{"compound": "reaction Rh(EtCp)(cod)* → Rh(cod)* + (EtCp)* on Rh(111) precovered with 5.7 CO per nm²", "system": "1.57 nm² cell, cod: 1,5-cyclooctadiene", "method": "rev-vdW-DF2", "remark": "this method missed its lab check on clean surfaces' barriers; the clean surface's value is doubtful; the saddle is mainly another motion than the bond's breaking", "change in transition-state energy from the clean surface, with both energies relative to the gas [eV]": -1.37}
{"compound": "Ir(CH2CHCH2)(CO)3* → Ir(CH2CHCH)(CO)3* + H* on Ir(211) precovered with 5.5 H/nm²", "system": "surface cell area 1.82 nm²", "method": "RPBE//rev-vdW-DF2", "remark": "it binds differently on the clean surface", "change in transition-state energy from the clean surface, with both energies relative to the gas [eV]": 0.29}
{"compound": "formation of Mo(C6H6)(CO)2* and CO* from Mo(C6H6)(CO)3* on molybdenum (110) precovered with C6H6 at an areal density of 1.7 × 10¹⁴ cm⁻²", "system": "surface cell area 1.75 nm²", "method": "optB88-vdW//rev-vdW-DF2", "remark": "the same calculation in rev-vdW-DF2 missed its lab check on clean surfaces' barriers; the barrier may be too high, as the path starts above the reactants' lowest state; the clean surface's value is doubtful", "change in transition-state energy from the clean surface, with both energies relative to the gas [eV]": 0.07}
{"compound": "the reaction SiH(CH3)3* → Si(CH3)3* + H* on Ru(0001) precovered with 5.9 Cl per nm²", "system": "1.02 nm² cell", "method": "r2SCAN+rVV10//rev-vdW-DF2", "remark": "the same calculation in rev-vdW-DF2 missed its lab check on clean surfaces' barriers; the clean surface's value is doubtful; it binds differently on the clean surface", "change in transition-state energy from the clean surface, with both energies relative to the gas [eV]": -0.27}